crystal & symmetry & case & theory & DOS within ~0.4 eV of E_F [states/eV per atom] \\
\hline
WRh3 & P63/mmc & Ag substituting for Rh, 1 in 18 & r2SCAN & 0.669 \\